Simulation summary

Task: estimate the r2SCAN result for Ag3Au2CuSn6 (R-3) (remark: doubtful: the cell and its end members may not have kept one structure).
Answer: Au5CuSn6–Ag5CuSn6 mixing energy (R-3 endmembers as reference) -22.85 meV per atom